* ZrN (zirconium nitride) (No. 225), interstitial O atom (O_i), at 1 bar O2, assuming no compound formation: PBEsol on rescaled r2SCAN geometries (remark: not checked against measurements; beyond the dilute limit, so only a formal value) common logarithm of the equilibrium O-to-host atom ratio in solid solution at 100 °C -0.6
* NbC (niobium carbide) (No. 225), interstitial O atom (O_i), O pushes one C aside and takes its lattice position, O2 atmosphere at 1 bar, barring compound formation: PBEsol on rescaled r2SCAN geometries (remark: not checked against measurements; the defect's cell may have distorted, which slightly raises its energy) common logarithm of the equilibrium O-to-host atom ratio in solid solution at 100 °C -22.7, common logarithm of the equilibrium O-to-host atom ratio in solid solution at 400 °C -14.0, common logarithm of the equilibrium O-to-host atom ratio in solid solution at 800 °C -9.9
* Re (P63/mmc), O trapped at a vacancy, vacancies in equilibrium, under 1 bar of O2, if no compound forms: PBEsol on rescaled r2SCAN geometries (remark: not checked against measurements) common logarithm of the equilibrium O-to-host atom ratio in solid solution at 100 °C -22.2, common logarithm of the equilibrium O-to-host atom ratio in solid solution at 400 °C -14.3, common logarithm of the equilibrium O-to-host atom ratio in solid solution at 800 °C -10.6